Within r2SCAN+rVV10, the reaction H* + H* → H2(g) (recombinative desorption; both atoms leave one Si atom) with both atoms from the first of two neighbouring top atoms that aren't dimerised (SiH-H and SiH-H) on Si(001)-(2×1)-H surface with the in-plane lattice strained −1.5% from its unstrained value (surface supercell of 2.29 nm²) (remark: this method missed its lab check on barriers; a higher saddle may lie on the way) is found to have a reverse barrier (from the adsorbed products) of 0.02 eV. an isolated pair of neutral Lu and Re atoms (lowest electronic state found, relative to the separate atoms) was studied in scalar-relativistic MP2 (remark: not checked against measurements), where its interaction energy (0.4 Å apart) equals 10123.6 eV, its interaction energy (0.8 Å apart) equals 757.9 eV, its interaction energy (0.9 Å apart) equals 436.2 eV and its interaction energy (1 Å apart) equals 255.7 eV. An O vacancy (charge 0; 3.2 Å into the amorphous SiO2 from the interface; nearest its centre are Si at 1.3 Å, Si at 1.4 Å and O at 2.2 Å) in a stack of amorphous SiO₂ film on amorphous InGaZnO₄ was studied in PBEsol on HSE06 geometries (remark: atoms' shifts narrowly missed their lab check; one small model of the interface), where its initial-state O 1s binding-energy shift caused by the defect (one atom 2.6 Å from the defect's centre, the lower in value of 2 sorts there) equals -0.05 eV, its initial-state O 1s binding-energy shift caused by the defect (one atom 2.6 Å from the defect's centre, the higher in value of 2 sorts there) equals 0.03 eV, its initial-state Si 2p binding-energy shift caused by the defect (one atom 3.5 Å from the defect's centre) equals 0.09 eV, its initial-state O 1s binding-energy shift caused by the defect (one atom 3.6 Å from the defect's centre, the lower in value of 2 sorts there) equals -0.03 eV, its initial-state O 1s binding-energy shift caused by the defect (one atom 3.6 Å from the defect's centre, the higher in value of 2 sorts there) equals 0.06 eV and its initial-state Si 2p binding-energy shift caused by the defect (one atom 3.6 Å from the defect's centre) equals 0.01 eV. Within r2SCAN on HSE06 geometries, the H–Cd complex (Hᵢ–Cd_Ga) in zinc blende gallium monophosphide (charge -1, spin 1/2, about C3v symmetry, nucleus: Ga with 4 P at 2.35 to 2.37 Å and 1 H at 2.57 Å, 2.57 Å from the atom with the most spin, mean of 3 alike) (remark: this charge is never the stable one) is found to have a net spin on the atom (in its Voronoi cell) of 0.048 electrons. W on Zn's site with added H near the interface of amorphous HfO2 on amorphous InGaZn4O7 (2.7 Å into the amorphous InGaZn4O7 from interface 1) was studied in HSE06 (remark: one site in one model; the glass itself may hold the carrier; includes a wider rearrangement of the stack; an unsure charge correction; its depth differs with its charge; not checked against measurements), where its transition level above valence band of amorphous InGaZn4O7 (+5/+4) equals 2.44 eV. A free-standing 4.12 nm thick (001) film of NbAs (I41md) (28 atomic layers, unlike faces with the top one Nb-terminated, 300 K, current along the less conductive in-plane <100> axis) was studied in RPBE on rescaled r2SCAN geometries (remark: not checked against measurements), where its ballistic conductance per width (Fermi level shifted by -0.2 eV) equals 15.1 G₀/nm, its ballistic conductance per width (Fermi level shifted by -0.1 eV) equals 12.2 G₀/nm, its ballistic conductance per width (Fermi level shifted by +0.1 eV) equals 6.97 G₀/nm and its ballistic conductance per width (Fermi level shifted by +0.2 eV) equals 9.70 G₀/nm. An O atom (bonded to 2 In and 2 Zn; 2.85 Å from the defect) at an O vacancy (charge 0; the missing O was bonded to 4 Zn; nearest metals Zn at 1.6 Å, Zn at 1.7 Å, Zn at 1.8 Å, Zn at 2.5 Å and In at 3.0 Å) in amorphous In-Zn oxide (In:Zn = 1:5) was studied in r2SCAN (remark: such values missed their lab check; a learned potential made the glass; it may ionize in a larger cell), where its quadrupole coupling C_Q of ¹⁷O equals 2.74 MHz and its field-gradient asymmetry η equals 0.80. Within rev-vdW-DF2 with spin-orbit coupling, a bilayer of GaSe-type GaInS2 (S-Ga-In-S from the bottom) on GaSe-type GaInS2 (S-In-Ga-S from the bottom) in AbbA CbbC stacking (stacking listed bottom to top, anions in uppercase) (remark: not checked against measurements) is found to have a valence band maximum relative to the vacuum above (at 0.17 of the way from Γ to M) of -6.419 eV, a share of the valence band maximum on layer 1 from the bottom of 50 %, a share of the valence band maximum on layer 2 from the bottom of 50 %, a conduction band minimum relative to the vacuum above (at Γ) of -5.027 eV, a share of the conduction band minimum on layer 1 from the bottom of 50 % and a share of the conduction band minimum on layer 2 from the bottom of 50 %. Within LAK on r2SCAN geometries, a Ga atom (bonded to 5 O; to 4 O without the defect; 2.77 Å from the defect) at interstitial H (charge -1; as a hydroxyl; nearest metals Ga at 2.4 Å, Ga at 2.7 Å, In at 2.7 Å, Ga at 2.8 Å and In at 3.2 Å) in amorphous indium-gallium oxide (1:5 In:Ga) (remark: such values missed their lab check; a learned potential made the glass; it may ionize in a larger cell; metals trap two of the electrons, and in HSE06 such forms are almost never as stable as charge +1) is found to have a quadrupole coupling C_Q of ⁷¹Ga of -21.5 MHz. Within LAK on r2SCAN geometries, an O atom (bonded to 2 In and 2 Zn; 3.07 Å from the defect) at an O vacancy with one H 3.5 Å away (charge -1; as H on metal; the missing O was bonded to 1 In, 1 Ga and 1 Zn; the metals nearest to the vacant site are Zn at 1.7 Å, In at 1.9 Å, In at 2.4 Å, Zn at 3.3 Å and In at 3.4 Å) in amorphous mixed oxide of indium, gallium and zinc in the atomic proportions 2:1:2 (remark: such values missed their lab check; a learned potential made the glass; it may ionize in a larger cell; metals trap two of the electrons, and in HSE06 such forms are almost never as stable as charge +1) is found to have a quadrupole coupling C_Q of ¹⁷O of -1.72 MHz. Within PBEsol on HSE06 geometries, Al incorporated on the B sublattice (Al_B) in hexagonal boron nitride (at the measured lattice, charge -1, spin 1/2, about Cs symmetry, nucleus: B with 3 N at 1.49 to 1.50 Å, with the most spin) (remark: this charge is never the stable one) is found to have an isotropic ¹¹B hyperfine coupling a of 42.6 MHz, an axial ¹¹B hyperfine coupling b (A∥ = a + 2b) of 18.9 MHz, a quadrupole coupling eQVzz/h of ¹¹B of 1.33 MHz and a net spin on the atom (in its Voronoi cell) of 0.299 electrons. A surface Hf atom (bonded to 5 O and N, and to O of the adsorbate; 1.2 Å below the adsorbate-free surface's top heavy atom) beside intact adsorbed CO2 on aminated m-HfO₂(001) with 3.8 bridging NH₂/nm² and 3.8 bridging OH/nm² (0.95 nm⁻² coverage) was studied in PBEsol ΔSCF on r2SCAN+rVV10 geometries (remark: its lab check passed, but had no case like this; the surface is metastable, as it has a lower form; its calibration, in a metal, may not carry over; at best metastable, as a reacted form is lower; less sure for a transition metal in a compound), where its core-level Hf 4f7/2 binding energy (from the vacuum level of the adsorbate-free surface, calibrated to one measured line) equals 20.46 eV.